First-principles data

| compound | case | theory | remark | result |
|---|---|---|---|---|
| amorphous Y₀.₉B₀.₁O₁.₂₉N₀.₁₄/4H-SiC | - | r²SCAN with hybrid band edges | a learned potential made the glass | valence band discontinuity (barrier for holes from 4H-SiC into Y₀.₉B₀.₁O₁.₂₉N₀.₁₄) 1.576 eV |
| Pnnm Bi2O2S(110) on R-3m Sb2Te3(0001) | - | r²SCAN+rVV10 | - | separation work 0.28 J m-2; shortest film–substrate distance 3.30 Å; interfacial dipole -0.05 eV |
| TiPdGe on AlN(0001) | - | r²SCAN with HSE06 band edges | this method failed its lab check | φBn 3.29 eV; φBp 2.32 eV |
| P213 CoSi(100) on Fm-3m Tl2PtCl6(100) | - | r²SCAN+rVV10 with HSE06 band edges | this method failed a lab check: a barrier's change between two metals on one substrate | φBn 0.62 eV; φBp 1.94 eV |
| Fd-3m Si(110) on I-42d ZnSiAs2(110) | - | r²SCAN+rVV10 with dielectric-dependent hybrid r²SCAN band edges | not checked against measurements | valence-band offset (Si minus ZnSiAs₂) 0.10 eV; conduction-band offset (Si minus ZnSiAs₂) -0.56 eV |
| zinc tin antimonide (110) [I-42d] on silver iodide (110) [F-43m] | - | r²SCAN+rVV10 | - | separation work 0.68 J m-2; shortest cross-interface distance d_min 2.66 Å; interfacial dipole -0.36 eV |
| interface of Al₀.₆₂₅Ga₀.₃₇₅As₀.₁₂₅Sb₀.₈₇₅ with In₀.₆₂₅Al₀.₃₇₅As₀.₆₈₇₅Sb₀.₃₁₂₅ on GaSb(001) | - | HSE06 with spin–orbit coupling | - | conduction-band offset (In₀.₆₂₅Al₀.₃₇₅As₀.₆₈₇₅Sb₀.₃₁₂₅ minus Al₀.₆₂₅Ga₀.₃₇₅As₀.₁₂₅Sb₀.₈₇₅) -0.764 eV; valence-band offset (Al₀.₆₂₅Ga₀.₃₇₅As₀.₁₂₅Sb₀.₈₇₅ minus In₀.₆₂₅Al₀.₃₇₅As₀.₆₈₇₅Sb₀.₃₁₂₅) 0.173 eV; computed Eg(Al₀.₆₂₅Ga₀.₃₇₅As₀.₁₂₅Sb₀.₈₇₅) 1.325 eV; computed Eg(In₀.₆₂₅Al₀.₃₇₅As₀.₆₈₇₅Sb₀.₃₁₂₅) 0.734 eV |
| Al_Si at the TiN(001)/Si(001) interface | 1.35×10¹⁴ per cm² | HSE06 | an idealized interface; the same calculation in r2SCAN failed its lab check | electron barrier height 0.87 eV; hole barrier height 0.28 eV |